Cu$_2$O$_3$ [R-3c, no. 167] by r2SCAN => conduction-band effective mass 1.80 m_e
AgBi2Se3F [P21/m] by r2SCAN => conduction-band effective mass 0.24 m_e